First-principles data

compound; symmetry; system; theory; result
CoNi2Sn4; C2/m; -; DFT-r2SCAN; magnetic moment per atom 0.00 μB/atom
ScIn3S6 (scandium indium sulfide); R3, rhombohedral; -; DFT-r2SCAN; "crystallographic density Dx 4.38 g/cc; formation energy with respect to competing phases 38 meV per atom; cohesive energy 3.98 eV atom⁻¹"
Y5Mo2O12 (yttrium molybdenum oxide); C2/m, monoclinic; (310) surface plane; DFT-r2SCAN; E_surf 1.47 J m-2
Rb3SeF; Pm-3m, cubic; -; r²SCAN+rVV10; cell volume per atom 30.2 Å³ per atom
ilmenite-type TiZnO3; -; -; the RPA on formation and cohesion (on r²SCAN's orbitals); RPA atomization energy per atom 5.23 eV atom⁻¹
Y5V2O12 (yttrium vanadium oxide); P-1, triclinic; -; r²SCAN+U; magnetic moment per atom 0.00 μB/atom
Mn7GeN2; P4/mmm, tetragonal; -; DFT-r2SCAN; "modulus of elasticity in shear 65 GPa; modulus of elasticity 163 GPa"
CoSeS; P213, cubic; -; DFT-r2SCAN; "crystallographic density Dx 6.07 g/cc; formation energy with respect to competing phases 24 meV per atom; cohesive energy 3.78 eV atom⁻¹; total DOS at the Fermi energy 0.29 per eV per atom"